Cu3GeS3Cl (R3m), element: Cu, temperature: 600, vacancies: 0 by PET-MAD, by classical dynamics (remark: an upper limit) => log₁₀ of the copper tracer diffusion coefficient D* (or its upper limit) in the pristine crystal at 600 K, from MD with a universal interatomic potential -8.07 cm²/s, log₁₀ σ_ion of Cu (value or upper limit, 600 K, perfect crystal, uMLIP-MD) -3.30 S/cm